| Crystal | Space group | Method | Remark | Highest zone-center phonon [cm⁻¹] |
|---|---|---|---|---|
| MgHf3As4 | Pm-3m | MACE-MPA-0 (machine-learned potential) | without LO-TO splitting | 247 |